DFT results

According to LDA, CdGaZr$_4$ [I422] has a density of states within about 0.2 eV of the Fermi energy of 1.142 states/eV per atom.

According to PBEsol+D3, BIn$_3$N$_2$P$_2$ [P$\bar{4}$m2] (biaxially strained by -1.5% in the (001) plane) has a density of states within about 0.2 eV of the Fermi energy of 0.133 states/eV per atom.

According to r²SCAN, CuGe$_2$La$_2$Pd [P$\bar{6}$m2] (+0.8% uniaxial strain parallel to [1$\bar{1}$00]) has a density of states within about 0.2 eV of the Fermi energy of 0.513 states/eV per atom, a strain energy E$_s$ of 0.550 meV atom⁻¹ and a uniaxial stress σ (positive in tension) of 0.869 GPa.

At the LDA level, Au$_2$MgScSi$_2$ [P$\bar{6}$m2] shows a density of states within about 0.2 eV of the Fermi energy of 0.331 states/eV per atom.

At the PBEsol+SOC level, MnNa$_2$O$_2$ [P$\bar{3}$m1] shows a density of states within about 0.2 eV of the Fermi energy of 0.469 states/eV per atom, a max. atomic spin moment m$_s$ of 3.833 Bohr magnetons and a largest single-atom μ$_{orb}$ (magnitude) of 0.012 Bohr magnetons.

According to PBEsol, Zr2CuSb3 [P-4m2] has a density of states within about 0.2 eV of the Fermi energy of 0.588 states/eV per atom, an intraband plasma frequency ω$_p$ (isotropic average) of 3.508 eV, a free-carrier plasma energy in the ab plane of 4.056 eV, a c-axis Drude plasma frequency of 2.002 eV, an orientation-averaged ρλ product of 19.53 10⁻¹⁶ Ω m² and an in-plane ρλ product of 15.74 10⁻¹⁶ Ω m².

At the r²SCAN-L level, CuS$_3$Sn [R$\bar{3}$] (-0.75% uniaxial strain parallel to [0001]) shows a density of states within about 0.2 eV of the Fermi energy of 0.719 states/eV per atom.

At the BLYP level, Zr4PtZn [Cmmm] shows a density of states within about 0.2 eV of the Fermi energy of 0.703 states/eV per atom.

At the r²SCAN+rVV10 level, CGeSi [Imm2] shows a density of states within about 0.2 eV of the Fermi energy of 0.045 states/eV per atom.

At the r²SCAN+D3(BJ)-ATM level, AlV$_2$ [Cmcm] (biaxially strained by +3% in the (010) plane) shows a density of states within about 0.2 eV of the Fermi energy of 0.954 states/eV per atom, a strain energy E$_s$ of 14.14 meV atom⁻¹ and a half-trace of the in-plane stress tensor (compression negative) of 5.352 GPa.

According to LDA, Hf$_2$WZr [P4/mmm] has a density of states within about 0.2 eV of the Fermi energy of 1.426 states/eV per atom and a ⟨v$_F$⟩ of 3.790 10⁵ m/s.

According to mBEEF, CGeSi$_2$ [R3m] has a density of states within about 0.2 eV of the Fermi energy of 0.134 states/eV per atom.

According to r²SCAN, Co$_2$FeRuSc$_2$Zr$_2$ [I4mm] (biaxially strained by +2.4% in the (001) plane) has a density of states within about 0.2 eV of the Fermi energy of 0.393 states/eV per atom, a strain energy E$_s$ of 18.83 meV atom⁻¹ and a half-trace of the in-plane stress tensor (compression negative) of 7.648 GPa.

At the optB88-vdW level, NV$_2$Zn [R$\bar{3}$m] (lattice fixed to that of Ti$_2$ZnN) shows a density of states within about 0.2 eV of the Fermi energy of 0.712 states/eV per atom and a ⟨v$_F$⟩ of 2.693 10⁵ m/s.

According to AM05+SOC, BaRuPb2O6 [R-3] has a density of states within about 0.2 eV of the Fermi energy of 0.448 states/eV per atom, a max. atomic spin moment m$_s$ of 0.977 Bohr magnetons and a largest single-atom μ$_{orb}$ (magnitude) of 0.054 Bohr magnetons.

According to TM, AgMg$_4$Zr [P4/mmm] has a density of states within about 0.2 eV of the Fermi energy of 0.531 states/eV per atom.